| Compound | System | Method | Remark | Aluminum interstitial or interstitialcy migration barrier in the [2-1-10] direction [eV] | Aluminum interstitial or interstitialcy migration barrier in the [01-10] direction [eV] |
|---|---|---|---|---|---|
| Al diffusion along the coincidence interface of Ru(0001) with Si-terminated 3C-SiC(111) | matched at 4:3 surface cells, rotated by 30°, SiC strained by 1.4% and 1.4% | RPBE | the same calculation in r2SCAN missed its lab check; an idealized interface; metastable, as the host can rebuild around the defect | 0.97 | 0.97 |